DFT results

With r2SCAN+rVV10, we obtain for Sc3InSe6 in P2 a V/N of 24.4 Å³ per atom.
Calculations on NaCrP$_{2}$S$_{6}$ in No. 14 with r2SCAN yield a V/N of 23.0 Å³ per atom.
With r2SCAN, we obtain for Ca$_{2}$TaVO$_{6}$ in No. 14 a V/N of 11.6 Å³ per atom.
Calculations on Mg$_{3}$Ga$_{2}$O$_{4}$ in No. 6 with r2SCAN yield a V/N of 11.1 Å³ per atom.
Calculations on CaRh$_{2}$Se$_{4}$ in No. 62 with r2SCAN yield a V/N of 20.2 Å³ per atom.
Calculations on Pd$_{2}$InF$_{7}$ in No. 20 with r2SCAN yield a V/N of 14.1 Å³ per atom.
With r2SCAN, we obtain for CoNiIr$_{3}$In$_{2}$ in No. 39 a V/N of 14.9 Å³ per atom.
With r2SCAN+U, we obtain for AlVO$_{3}$ in No. 15 a V/N of 10.3 Å³ per atom.